{"formula": "InGaZnO4 quenched into the amorphous state at 3 K ps⁻¹", "case": "O atom (bonded to 3 In and 1 Zn at 1.99 to 2.25 Å), quenched, defect-free, sample ID 4", "xc": "LAK on r²SCAN geometries", "remark": "such values missed their lab check; a learned potential made the glass; the sign means little, as η is near 1", "quadrupole coupling C_Q of ¹⁷O [MHz]": -2.06}